First-principles data

At the r2SCAN with HSE06 band edges level, Se on P's site in Ga3AlP4 (space group P-43m) (an ordered alloy) (remark: a further charge may be stable; this method missed its lab check) shows a highest stable charge of 1 e and a lowest stable charge of 0.00 e.